DFT results

When ScInN<sub>2</sub> [C2/c, monoclinic] is calculated with PBE, the mass density is 6.332 g/cm³, the ⟨d<sub>NN</sub>⟩ is 2.264 Å, the lattice parameter along the a axis is 11.32 Å, the unit cell dimension b is 6.516 Å, the lattice parameter c is 5.653 Å and the conventional unit-cell parameter β is 109.1 deg.
We ran PET-OMAD-S (machine-learned potential) on Ta<sub>2</sub>Si<sub>3</sub>C<sub>5</sub> [I-4m2, tetragonal] (ε<sub>biax</sub> = +1.6% in the (001) plane) and found that its mean atomic volume is 12.0 Å³/atom.
When Nb<sub>3</sub>VC<sub>2</sub> [P3m1, trigonal] ([1-100], [11-20] shear strain component = +4.5%) is calculated with r²SCAN+D3(BJ), the total energy per atom referenced to zero strain is 11.56 meV per atom and the shear stress is 6.433 GPa.
When a 2D sheet of MoS<sub>2</sub> (uniaxially strained by +1% along a shortest lattice vector) is calculated with r2SCAN, the lowest zone-center optical phonon frequency (negative if imaginary) is 278.8 1/cm.